Simulation summary

clean (100) surface of copper, reaction [C4H9S]* + Ru(tmm)(CO)3 → [C4H9S]Ru(tmm)(CO)2* + CO (Ru(tmm)(CO)3 = tricarbonyl(trimethylenemethane)ruthenium) at a full inhibitor layer of butanethiol (bound by BuSH → C4H9S* + ½ H2; 5.9 per nm²), 1.01 nm² cell, gas at 10 Pa by transition-state theory on rev-vdW-DF2//r2SCAN+rVV10 (remark: not checked against measurements; from a constrained structure, not a true saddle; with estimated vibrations) → log10 of the rate constant of the reaction from the adsorbed state in s⁻¹ (250 °C) -49.7
a-SiO2 at 4.1 OH nm⁻² with surface-bound O-Co(C5H5)* from the CoCp2 + O-H* ligand-exchange step with cyclopentadiene elimination, reaction Co(C5H5)* + H2 → CoH(C5H5)* + H* (with that H on an atom that held the fragment), 1.45 nm² cell, gas at 10 Pa by transition-state theory on rev-vdW-DF2//r2SCAN+rVV10 (remark: not checked against measurements; a spin crossing wasn't calculated; an unconfirmed saddle; one patch of a glass that a learned potential made; the precursor's own reaction is doubtful; the slab has a lower form; with estimated vibrations) → log10 of the rate constant of the reaction from the adsorbed state in s⁻¹ (250 °C) 2.1
amorphous HfO2 with 6.7 OH per 100 Å² of surface, reaction HfCl4 → HfCl3* + Cl* at a full inhibitor layer of HCOOH (bound by HCOOH + OH* → CHO2* + H2O; 6.7 per nm²), 1.19 nm² cell, gas at 10 Pa by transition-state theory on rev-vdW-DF2//r2SCAN+rVV10 (remark: not checked against measurements; from a constrained structure, not a true saddle; one patch of a glass that a learned potential made; other bonds change too; with estimated vibrations) → log10 of the rate constant of the reaction from the adsorbed state in s⁻¹ (250 °C) -6.8
clean (110) surface of tungsten, reaction MoCp2H2 → MoH(C5H5)2* + H* (MoCp2H2 = bis(cyclopentadienyl)dihydridomolybdenum) at a full inhibitor layer of butanethiol (bound by BuSH → C4H9S* + ½ H2; 6.1 per nm²), less one molecule per cell,, 1.48 nm² cell, gas at 10 Pa by transition-state theory on rev-vdW-DF2//r2SCAN+rVV10 (remark: not checked against measurements; from a constrained structure, not a true saddle; other bonds change too; the inhibitors move aside, over an unknown barrier; the reference layer relaxed to a lower form; the top may be a constrained point on the way into the layer; with estimated vibrations) → log10 of the rate constant of the reaction from the adsorbed state in s⁻¹ (250 °C) -7.8
clean (0001) surface of ruthenium, reaction HfCp2Me2 → C12H15Hf* + H* (by C-H scission; HfCp2Me2 = bis(cyclopentadienyl)dimethylhafnium) at a full inhibitor layer of butanal (bound by butanal → C4H7O* + ½ H2; 3.8 per nm²), 1.57 nm² cell, gas at 10 Pa by transition-state theory on rev-vdW-DF2//r2SCAN+rVV10 (remark: not checked against measurements; the inhibitors move aside, over an unknown barrier; with estimated vibrations) → log10 of the rate constant of the reaction from the adsorbed state in s⁻¹ (250 °C) -6.7
bare TiN(100), reaction LaCp3 → C15H14La* + H* (by C-H scission, with the H going to the surface's N; LaCp3 = tris(cyclopentadienyl)lanthanum), 1.16 nm² cell, gas at 10 Pa by transition-state theory on rev-vdW-DF2//r2SCAN+rVV10 (remark: this method missed its lab check on sticking probabilities; with estimated vibrations) → log10 of the rate constant of the reaction from the adsorbed state in s⁻¹ (250 °C) 7.5
OH-terminated a-MoO3 (4.1 OH/nm²) as a model for molybdenum native oxide, reaction Ru(tmm)(CO)3 → Ru(tmm)(CO)2* + CO (Ru(tmm)(CO)3 = tricarbonyl(trimethylenemethane)ruthenium) at a full inhibitor layer of butylphosphonic acid (bound by BuPO3H2 + OH* → PC4H10O3* + H2O; 3.4 per nm²), less one molecule per cell,, 1.46 nm² cell, gas at 10 Pa by transition-state theory on rev-vdW-DF2//r2SCAN+rVV10 (remark: not checked against measurements; a structure isn't fully relaxed; from a constrained structure, not a true saddle; one patch of a glass that a learned potential made; the reference layer relaxed to a lower form; with estimated vibrations) → log10 of the rate constant of the reaction from the adsorbed state in s⁻¹ (250 °C) -8.9
a-WO3 surface (4.1 OH nm⁻²) representing the native oxide of tungsten, reaction O-[C6H11]* + MoCl5 → O-MoCl4* + [C6H11]Cl at a full inhibitor layer of 3-hexyne (bound by hexyne + H* → C6H11*; 2.7 per nm²), less one molecule per cell,, 1.46 nm² cell, gas at 10 Pa by transition-state theory on HSE06-D3(BJ)//r2SCAN+rVV10 (remark: not checked against measurements; a higher saddle may lie on the way; from a constrained structure, not a true saddle; its electronic state is in doubt; may be too low, as electrons probably enter the slab's coarsely sampled conduction band; one patch of a glass that a learned potential made; with estimated vibrations) → log10 of the rate constant of the reaction from the adsorbed state in s⁻¹ (400 °C) -13.4
beta-Si3N4 (0001) with 6.0 OH and 6.0 NH groups per nm², reaction N-H* + Mo(PhEt)2 → N-Mo(PhEt)(PhEt·H)* (Mo(PhEt)2 = bis(ethylbenzene)molybdenum), 1.50 nm² cell, gas at 10 Pa by transition-state theory on HSE06-D3(BJ)//r2SCAN+rVV10 (remark: r2SCAN+rVV10 missed its lab check on sticking probabilities; a lower path may exist; a structure isn't fully relaxed; its electronic state is in doubt; the slab has a lower form; with estimated vibrations) → log10 of the rate constant of the reaction from the adsorbed state in s⁻¹ (250 °C) -34.8
amorphous Al2O3 with 7.2 OH per 100 Å² of surface, reaction O-H* + WF6 → O-WF5* + HF at a full inhibitor layer of (dimethylamino)trimethylsilane (bound by SiMe3(NMe2) + H* → SiC3H9* + C2H7N; 2.7 per nm²), 1.11 nm² cell, gas at 10 Pa by transition-state theory on optB88-vdW//r2SCAN+rVV10 (remark: not checked against measurements; one patch of a glass that a learned potential made; the slab has a lower form; with estimated vibrations) → log10 of the rate constant of the reaction from the adsorbed state in s⁻¹ (400 °C) -0.2